With rev-vdW-DF2, we obtain for an ordered monolayer of the sulfonic acid C18H38O3S (R-SO3H → RSO3* + H*, R = octadecyl, H* on a surface anion) on uncoated rutile-phase TiO2(110) (remark: not checked against measurements; sensitive to the slab's thickness; a small difference, which magnifies errors) a ΔE per added molecule (2.61 → 3.49 molecules/nm², ΔE < 0 favorable) of -2.5 eV.